First-principles data

Task: estimate the r²SCAN ΔSCF on r²SCAN+rVV10 geometries result for an In atom (bonded to 2 C and O, and to O of the surface) of intact adsorbed InMe2(OiPr) on α-cristobalite SiO2(101) surface with 4.9 single silanol groups per nm² (adsorbate coverage of 0.61 per nm²) (remark: not checked against measurements; at best metastable, as a reacted form is lower).
Answer: core-level In 3d5/2 binding-energy shift (relative to In bonded to O and 2 C in gaseous InMe2(OiPr)) -0.11 eV, initial-state part of the In 3d5/2 shift (relative to In bonded to O and 2 C in gaseous InMe2(OiPr)) 0.53 eV and final-state (screening) part of the In 3d5/2 shift (relative to In bonded to O and 2 C in gaseous InMe2(OiPr)) -0.64 eV

Q: What does PBEsol ΔSCF on r²SCAN+rVV10 geometries give for an In atom (in C2H6In; bonded to 2 C, and to 2 O of the surface) of the adsorbed product of the step InMe3 → InMe2* + Me* on Mo(110) slab with a p(2×1) array of O adatoms in threefold-coordinated hollows (½ monolayer) (adsorbate coverage of 0.89 per nm²) (remark: not checked against measurements; the product may have lower forms)?
A: The work-function-corrected In 3d5/2 core-level shift relative to In bonded to 3 C in gaseous InMe3 (adsorbate-free surface Φ added) is -0.27 eV.

Q: What does HSE06 ΔSCF on r²SCAN+rVV10 geometries give for a surface In atom (bonded to 3 As, and to N of the adsorbate; 0.2 Å below the adsorbate-free surface's top heavy atom) beside the adsorbed product of the step Hf(NMe2)4 → Hf(NMe2)3* + NMe2* on bare (110) face of InAs (adsorbate coverage of 0.64 per nm²) (remark: its lab check passed, but had no case like this; the product may have lower forms)?
A: The In 3d5/2 chemical shift referenced to the substrate's own In 3d5/2 line is -0.35 eV.

Q: What does PBEsol ΔSCF on r²SCAN+rVV10 geometries give for a surface In atom (bonded to 5 O; 1.5 Å below the adsorbate-free surface's top heavy atom) beside the adsorbed product of the step O-GaMe2* + H2O → O-GaMe(OH)* + CH4 (earlier: GaMe3 binds at O-H and loses Me as CH4) on OH-terminated bixbyite In2O3(111) with a bridging OH density of 3.4 nm⁻² (adsorbate coverage of 0.56 per nm²) (remark: its lab check passed, but had no case like this; the product may have lower forms)?
A: The In 3d5/2 chemical shift referenced to the substrate's own In 3d5/2 line is 0.50 eV.

Q: What does r²SCAN ΔSCF on r²SCAN+rVV10 geometries give for an In atom (bonded to 3 Cl, and to 3 Rh of the surface) of intact adsorbed InCl3 on adsorbate-free Rh (111) facet (adsorbate coverage of 1.01 per nm²) (remark: not checked against measurements; at best metastable, as a reacted form is lower)?
A: The EB(In 3d5/2) + Φ(adsorbate-free surface) − EB(In 3d5/2 of In bonded to 3 Cl in gas-phase InCl3) is -4.18 eV, the In 3d5/2 binding-energy shift excluding final-state relaxation, with the pre-adsorption surface work function added (reference: In bonded to 3 Cl in gas-phase InCl3) is -0.73 eV and the final-state (FS) term of the In 3d5/2 CLS (ref. In bound to 3 Cl in InCl3 gas, adsorbate-free surface WF added) is -3.45 eV.

Task: estimate the all-electron r²SCAN ΔSCF on r²SCAN+rVV10 geometries result for an In atom (bonded to 3 Cl) of gaseous indium trichloride (InCl3) (molecule in vacuo) (remark: its lab check passed, but lacked some of these elements).
Answer: In 3d5/2 core-level shift vs. In bonded to 3 C in gas-phase TMIn 2.82 eV

Q: What does HSE06 ΔSCF on r²SCAN+rVV10 geometries give for a surface In atom (bonded to 3 As, and to Cl of the adsorbate; 0.5 Å below the adsorbate-free surface's top heavy atom) beside intact adsorbed HfCl4 on bare (110) face of In0.5Ga0.5As (adsorbate coverage of 0.69 per nm²) (remark: its lab check passed, but had no case like this; the alloy is an ordered stand-in)?
A: The In 3d5/2 chemical shift referenced to the substrate's own In 3d5/2 line is 0.29 eV.

Q: What does HSE06 ΔSCF on r²SCAN+rVV10 geometries give for an In atom (in ClHInO; bonded to O and Cl, and to 3 O of the surface) of the adsorbed product of the step O-InCl2* + H2O → O-InCl(OH)* + HCl (earlier: InCl3 monomer binds at O-H and loses Cl as HCl) on amorphous InGaZnO4 with 6.9 OH per nm² (coverage 0.86 per nm²) (remark: its lab check passed, but had no case like this; one small patch, and a learned potential made the glass; the surface is metastable, as it has a lower form; the product may have lower forms)?
A: The In 3d5/2 chemical shift referenced to the substrate's own In 3d5/2 line is 0.94 eV.